Simulation summary

Task: estimate the r²SCAN result for a freestanding 3.11 nm thick membrane with (111) surface orientation, made of iridium (Fm-3m) (14 atomic layers, with 7.8 H atoms/nm² adsorbed in an ordered layer on the top face, 300 K, current along [10-1]) (remark: not checked against measurements).
Answer: Sharvin conductance per unit width with EF shifted by -0.2 eV 58.7 G₀/nm, Sharvin conductance per unit width with EF shifted by -0.1 eV 58.6 G₀/nm, Sharvin conductance per unit width with EF shifted by +0.1 eV 59.4 G₀/nm and Sharvin conductance per unit width with EF shifted by +0.2 eV 57.9 G₀/nm

Q: What does r²SCAN give for a freestanding 1.73 nm thick membrane with (100) surface orientation, made of molybdenum (Im-3m) (11 atomic layers, 300 K, current along [011]) (remark: not checked against measurements)?
A: The Sharvin conductance per unit width with EF shifted by -0.2 eV is 16.7 G₀/nm, the Sharvin conductance per unit width with EF shifted by -0.1 eV is 17.6 G₀/nm, the Sharvin conductance per unit width with EF shifted by +0.1 eV is 19.0 G₀/nm and the Sharvin conductance per unit width with EF shifted by +0.2 eV is 20.8 G₀/nm.

Q: What does r²SCAN give for a freestanding 1.13 nm thick membrane with (110) surface orientation, made of cobalt disilicide (Fm-3m) (6 atomic layers, with 5 O atoms/nm² adsorbed in an ordered layer on the top face, 300 K, current along [001]) (remark: not checked against measurements)?
A: The Sharvin conductance per unit width with EF shifted by -0.2 eV is 7.56 G₀/nm, the Sharvin conductance per unit width with EF shifted by -0.1 eV is 6.80 G₀/nm, the Sharvin conductance per unit width with EF shifted by +0.1 eV is 6.73 G₀/nm and the Sharvin conductance per unit width with EF shifted by +0.2 eV is 6.40 G₀/nm.